Calculated properties

[optB88-vdW//rev-vdW-DF2] the reaction N2H4* → 2 NH2* on Ru(0001) precovered with 1.3 cod per nm², 1.59 nm² cell, cod: 1,5-cyclooctadiene (remark: the same calculation in rev-vdW-DF2 missed its lab check on clean surfaces' barriers; the clean surface's cell may differ in width): energy of the transition state less that on the clean surface, both relative to the gas = 0.42 eV
[optB88-vdW//rev-vdW-DF2] dissociation of adsorbed SiH2Cl2 into adsorbed SiHCl2 and H on PF3-precovered Ni/Si-terminated NiSi(111) (2.6 PF3/nm²), 1.16 nm² surface supercell (remark: the same calculation in rev-vdW-DF2 missed its lab check on clean surfaces' barriers; the barrier may be too high, as the path starts above the reactants' lowest state; the layer rearranges into a higher form than its reference, and a lower one may exist; it binds differently on the clean surface): energy of the transition state less that on the clean surface, both relative to the gas = 0.50 eV
[r²SCAN+rVV10//rev-vdW-DF2] MoCl4* + Si* → MoCl3* + SiCl* on Mo(321) predosed to 5.4 Si per nm², 1.11 nm² surface supercell (remark: the same calculation in rev-vdW-DF2 missed its lab check on clean surfaces' barriers): energy of the transition state less that on the clean surface, both relative to the gas = 2.44 eV
[rev-vdW-DF2] reaction Ni(acac)2* + H* → Ni(acac)* + Hacac* on Al/Ni-terminated NiAl(110) precovered with 11.0 H per nm², 1.64 nm² cell, Hacac: acetylacetone (enol), acac: acetylacetonate (remark: this method missed its lab check on clean surfaces' barriers; a lower path, on which other bonds change too, may exist; only an estimate, as no saddle converged; the clean surface's cell may differ in width; the clean surface's value is doubtful; it binds differently on the clean surface): energy of the transition state less that on the clean surface, both relative to the gas = 0.61 eV